{"compound": "GeSb2Te4", "space_group": "R-3m", "method": "DFT (r2SCAN)", "heat of formation [eV atom⁻¹]": 0.0, "measured": "formation enthalpy -79.14 kJ/mol (layered tetradymite-like, 298 K, silver-saturated, extrapolated from 455-505 K, EMF of galvanic cells)"}
{"compound": "TaC", "space_group": "P3m1", "method": "PET-OMAD-S (machine-learned potential)", "heat of formation [eV atom⁻¹]": -0.1, "measured": "TaC (Fm-3m): formation enthalpy -144 kJ/mol"}
{"compound": "In₂Al₂PSb₃", "space_group": "R3m", "method": "PET-OMAD-S (machine-learned potential)", "heat of formation [eV atom⁻¹]": -0.1}
{"compound": "TiMoN₂", "space_group": "P-6m2", "method": "MACE-MPA-0 (machine-learned potential)", "heat of formation [eV atom⁻¹]": -0.9}